Calculated properties

| Compound | Symmetry | System | Functional | Result |
|---|---|---|---|---|
| Rh2Au3Zn4(0001) surface | P-3m1, trigonal | film 8.2 angstroms in thickness | DFT (r2SCAN) | average nearest-neighbour interatomic distance 2.549 Å; distance between the top and bottom atomic planes of the slab 6.609 Å; minimum distance between any two atoms 2.524 Å |
| Na3Ba3SbBi2 | P-62m, hexagonal | - | DFT (r2SCAN) | K_0 26 GPa |
| Ga4PSb3 | Cm, monoclinic | - | DFT (LDA) | density of states N(E) averaged over approximately E_F ± 0.4 eV 0.055 states/eV per atom |
| BaTiP2O8 | P-3 | - | DFT (r2SCAN) | lowest photon energy hν with α ≥ 10 μm⁻¹ 3.550 eV; power reflection coefficient at 589 nm 10.55 %; refractive index at a wavelength of 589 nm 1.962; extinction coefficient at 589 nm 0.000; refractive index at a wavelength of 193 nm 1.654; extinction coefficient at 193 nm 0.537 |